When the (134̄1) surface plane of MoW₇ (#166) is calculated with r2SCAN meta-GGA, the surface energy is 3.81 J/m^2. When Ge₃Mo₅ (#140) is calculated with r2SCAN meta-GGA, the net spin moment is 0.00 μB per atom. When cubic antiperovskite Ca₃NSb is calculated with diffusion Monte Carlo on cohesion (with LDA's fixed nodes, against r2SCAN), the DMC correction to the cohesive energy is -0.23 eV per atom. We ran r2SCAN+rVV10 on PS₄Sc (#82) and found that its calculated energy gap is 1.88 eV.